DFT results

Calculations on the hydroxylated monoclinic ZrO₂(001) surface bearing 7.5 bridging OH/nm², after 5.6 OH/nm² were substituted by Br (1.07 nm² slab cell) with r2SCAN+rVV10 (remark: from a provisional projection) yield a mean ICOHP for Br-Zr pairs where the added Br binds to 2 Zr of -2.83 eV and a mean BO(Br–Zr) by ICOBI, added Br bonded to 2 Zr of 0.50.